Simulation summary

C8H6S2 (No. 14) (-0.75% uniaxial strain along [001]) was studied in HSE06+D3, where its distance from hydrogen to the furthest atom in its first coordination sphere equals 1.082 angstrom and its average transverse strain equals 0.323 %. C6H16O14 (P-1) was studied in HSE06+D3, where its distance from hydrogen to the furthest atom in its first coordination sphere equals 1.002 angstrom. Within r2SCAN+D3(BJ), CH8N4O4S (P-1) (at 1.5 GPa) is found to have a distance from hydrogen to the furthest atom in its first coordination sphere of 1.049 angstrom and a ΔV/V0 of -7.263 %. C16H11N3 (No. 2) (at 2 GPa) was studied in HSE06+D3, where its distance from hydrogen to the furthest atom in its first coordination sphere equals 1.083 angstrom and its ΔV/V0 equals -11.61 %. C7H3ClN2O2 (P-1) was studied in r2SCAN+D3(BJ), where its distance from hydrogen to the furthest atom in its first coordination sphere equals 1.083 angstrom. Within r2SCAN+D3(BJ), C7H4NiO2S7 (No. 15) (at 2 GPa) is found to have a distance from hydrogen to the furthest atom in its first coordination sphere of 1.090 angstrom and a ΔV/V0 of -9.981 %. Within r2SCAN+D3(BJ), C20H14N2S6 (P21/c) (at 4.5 GPa) is found to have a distance from hydrogen to the furthest atom in its first coordination sphere of 1.085 angstrom and a ΔV/V0 of -16.04 %. C25H20BrNO3 (No. 1) was studied in rVV10, where its distance from hydrogen to the furthest atom in its first coordination sphere equals 1.103 angstrom. C7H5NO5 (No. 2) (-1.5% biaxial strain in the (001) plane) was studied in HSE06+D3, where its distance from hydrogen to the furthest atom in its first coordination sphere equals 1.081 angstrom. Within HSE06+D3, C30H18 (No. 15) (at 4 GPa) is found to have a distance from hydrogen to the furthest atom in its first coordination sphere of 1.082 angstrom and a ΔV/V0 of -17.07 %. Within HSE06+D3, C8H4N2 (No. 14) (at 3 GPa) is found to have a distance from hydrogen to the furthest atom in its first coordination sphere of 1.079 angstrom and a ΔV/V0 of -15.13 %. Within r2SCAN+D3(BJ), C4H6N4O3S2 (No. 2) is found to have a distance from hydrogen to the furthest atom in its first coordination sphere of 1.094 angstrom. Within r2SCAN+D3(BJ), H11Na2O8P (No. 31) is found to have a distance from hydrogen to the furthest atom in its first coordination sphere of 1.410 angstrom. C4H9N5 (No. 15) (-1% biaxial strain in the (001) plane) was studied in HSE06+D3, where its distance from hydrogen to the furthest atom in its first coordination sphere equals 1.092 angstrom and its out-of-plane strain ε⊥ for the (001) orientation equals 1.081 %. Within HSE06+D3, C16H12N8Se2 (No. 2) (at 4.5 GPa) is found to have a distance from hydrogen to the furthest atom in its first coordination sphere of 1.081 angstrom and a ΔV/V0 of -18.19 %.